Computed values

| Crystal | Method | Energy above the other structure by the RPA [meV per atom] |
|---|---|---|
| wurtzite boron nitride | the RPA on two polymorphs (on PBEsol's orbitals) | 7 |